[TM] W2Cr2CN3 in #187: density of states within about 0.4 eV of the Fermi level = 0.576 states/eV per atom
[HSE06] Ru5Ir in #189: density of states within about 0.4 eV of the Fermi level = 0.655 states/eV per atom
[PBEsol] Ni7Au2 in P-31m: density of states within about 0.4 eV of the Fermi level = 1.472 states/eV per atom, spin polarisation near the Fermi level = -63.56 %, largest spin moment on one atom = 0.655 μB
[r2SCAN] La3GaO in #12, neutral vacancy on the O sublattice (V_O), 30-site supercell: density of states within about 0.4 eV of the Fermi level = 0.898 states/eV per atom
[HSE06] Pd4Cu3As in #139, P incorporated on the As sublattice (P_As), 1 out of 4: density of states within about 0.4 eV of the Fermi level = 0.295 states/eV per atom
[PBEsol] Cu3AsS4 in Pmn21, Zn substituting for As, 1 in 4: density of states within about 0.4 eV of the Fermi level = 0.410 states/eV per atom
[PBEsol] Nb5Bi in #12, Sn incorporated on the Bi sublattice (Sn_Bi), 1 out of 4: density of states within about 0.4 eV of the Fermi level = 0.842 states/eV per atom
[HSE12s] Y8P3S4 in #12, neutral vacancy on the P sublattice (V_P) (site 2 of 2), 30-site supercell: density of states within about 0.4 eV of the Fermi level = 0.364 states/eV per atom
[r2SCAN] Mg2Ir5AlB2 in #127, Co incorporated on the Ir sublattice (Co_Ir) (4-fold site), 1 out of 20: density of states within about 0.4 eV of the Fermi level = 0.285 states/eV per atom
[HSE12s] Ca2Mg5Y in #139, neutral Ca self-interstitial (Ca_i), 32-site supercell: density of states within about 0.4 eV of the Fermi level = 0.573 states/eV per atom
[HSE06] Sc2HfRh9 in #123, Zr incorporated on the Sc sublattice (Zr_Sc), 1 out of 8: density of states within about 0.4 eV of the Fermi level = 0.594 states/eV per atom
[LDA] Y2NO in #166, Cl incorporated on the N sublattice (Cl_N), 1 out of 7: density of states within about 0.4 eV of the Fermi level = 0.259 states/eV per atom